We ran RPBE on r²SCAN geometries on Be solute in Ti (space group P63/mmc) (remark: the same calculation in r2SCAN missed its lab check) and found that its activation energy for interstitial diffusion at equilibrium, referenced to the most stable site is 1.80 eV. When dissolved Cr in Nb2N (space group P-31m) (rich limits set by the pure elements or spontaneous vacancies, ignoring other compounds) is calculated with RPBE on r²SCAN geometries (remark: not checked against measurements), the activation energy for interstitial diffusion at equilibrium under Nb-rich conditions, referenced to the most stable site is 4.63 eV and the activation energy for interstitial diffusion at equilibrium under N-rich conditions, referenced to the most stable site is 5.85 eV. We ran PBEsol on r²SCAN geometries on Ir solute in Ta (space group Im-3m) (remark: the same calculation in r2SCAN missed its lab check) and found that its activation energy for interstitial diffusion at equilibrium, referenced to the most stable site is 4.91 eV. We ran r²SCAN on Pt solute in IrO2 (space group P42/mnm) (chemical-potential range limited by precipitation of the pure elements or by vacancies forming spontaneously, without other compounds as competing phases) (remark: not checked against measurements; this route is in doubt) and found that its activation energy for interstitial diffusion at equilibrium under Ir-rich conditions, referenced to the most stable site is 5.60 eV and its activation energy for interstitial diffusion at equilibrium under O-rich conditions, referenced to the most stable site is 8.45 eV. We ran RPBE on r²SCAN geometries on Na solute in TaN (space group P-62m) (chemical-potential range limited by precipitation of the pure elements or by vacancies forming spontaneously, without other compounds as competing phases) (remark: not checked against measurements; may not be converged with the cell's size; this route is in doubt) and found that its activation energy for interstitial diffusion at equilibrium under Ta-rich conditions, referenced to the most stable site is 9.10 eV and its activation energy for interstitial diffusion at equilibrium under N-rich conditions, referenced to the most stable site is 11.06 eV. We ran optB86b-vdW on r²SCAN geometries on dissolved Pd in HfC (space group Fm-3m) (rich limits set by the pure elements or spontaneous vacancies, ignoring other compounds) (remark: not checked against measurements) and found that its activation energy for interstitial diffusion at equilibrium under Hf-rich conditions, referenced to the most stable site is 6.48 eV and its activation energy for interstitial diffusion at equilibrium under C-rich conditions, referenced to the most stable site is 5.78 eV. We ran optB86b-vdW on r²SCAN geometries on Ta solute in RuSi (space group Pm-3m) (chemical-potential range limited by precipitation of the pure elements or by vacancies forming spontaneously, without other compounds as competing phases) (remark: not checked against measurements; this route is in doubt) and found that its activation energy for interstitial diffusion at equilibrium under Ru-rich conditions, referenced to the most stable site is 8.72 eV and its activation energy for interstitial diffusion at equilibrium under Si-rich conditions, referenced to the most stable site is 8.46 eV. We ran optB86b-vdW on r²SCAN geometries on Cd solute in RhSi (space group Pnma) (chemical-potential range limited by precipitation of the pure elements or by vacancies forming spontaneously, without other compounds as competing phases) (remark: not checked against measurements) and found that its activation energy for interstitial diffusion at equilibrium under Rh-rich conditions, referenced to the most stable site is 4.48 eV and its activation energy for interstitial diffusion at equilibrium under Si-rich conditions, referenced to the most stable site is 4.37 eV. We ran PBEsol on r²SCAN geometries on Ge solute in Nb4N3 (space group I4/mmm) (chemical-potential range limited by precipitation of the pure elements or by vacancies forming spontaneously, without other compounds as competing phases) (remark: not checked against measurements; this route is in doubt) and found that its activation energy for interstitial diffusion at equilibrium under Nb-rich conditions, referenced to the most stable site is 4.33 eV and its activation energy for interstitial diffusion at equilibrium under N-rich conditions, referenced to the most stable site is 6.37 eV. When dissolved Cr in VN (space group P-6m2) (rich limits set by the pure elements or spontaneous vacancies, ignoring other compounds) is calculated with r²SCAN (remark: not checked against measurements), the activation energy for interstitial diffusion at equilibrium under V-rich conditions, referenced to the most stable site is 8.73 eV and the activation energy for interstitial diffusion at equilibrium under N-rich conditions, referenced to the most stable site is 11.44 eV. We ran optB86b-vdW on r²SCAN geometries on Be solute in W (space group Pm-3n) (remark: the same calculation in r2SCAN missed its lab check) and found that its activation energy for interstitial diffusion at equilibrium, referenced to the most stable site is 2.83 eV. We ran RPBE on r²SCAN geometries on Ge solute in Ta2N (space group P-31m) (chemical-potential range limited by precipitation of the pure elements or by vacancies forming spontaneously, without other compounds as competing phases) (remark: not checked against measurements; a lower, disordered structure isn't counted; this route is in doubt) and found that its activation energy for interstitial diffusion at equilibrium under Ta-rich conditions, referenced to the most stable site is 3.83 eV and its activation energy for interstitial diffusion at equilibrium under N-rich conditions, referenced to the most stable site is 5.00 eV. When Zn solute in IrSi (space group Pnma) (chemical-potential range limited by precipitation of the pure elements or by vacancies forming spontaneously, without other compounds as competing phases) is calculated with PBEsol on r²SCAN geometries (remark: not checked against measurements), the activation energy for interstitial diffusion at equilibrium under Ir-rich conditions, referenced to the most stable site is 2.22 eV and the activation energy for interstitial diffusion at equilibrium under Si-rich conditions, referenced to the most stable site is 2.90 eV. We ran r²SCAN on Mg solute in Ti5Si3 (space group P63/mcm) (chemical-potential range limited by precipitation of the pure elements or by vacancies forming spontaneously, without other compounds as competing phases) (remark: not checked against measurements) and found that its activation energy for interstitial diffusion at equilibrium under Ti-rich conditions, referenced to the most stable site is 2.38 eV and its activation energy for interstitial diffusion at equilibrium under Si-rich conditions, referenced to the most stable site is 3.68 eV. When dissolved Cr in Ta4N5 (space group I4/m) (rich limits set by the pure elements or spontaneous vacancies, ignoring other compounds) is calculated with optB86b-vdW on r²SCAN geometries (remark: not checked against measurements; this route is in doubt), the activation energy for interstitial diffusion at equilibrium under Ta-rich conditions, referenced to the most stable site is 4.76 eV and the activation energy for interstitial diffusion at equilibrium under N-rich conditions, referenced to the most stable site is 6.78 eV. We ran r²SCAN on Si solute in MoC (space group P-6m2) (chemical-potential range limited by precipitation of the pure elements or by vacancies forming spontaneously, without other compounds as competing phases) (remark: not checked against measurements) and found that its activation energy for interstitial diffusion at equilibrium under Mo-rich conditions, referenced to the most stable site is 4.18 eV and its activation energy for interstitial diffusion at equilibrium under C-rich conditions, referenced to the most stable site is 3.76 eV.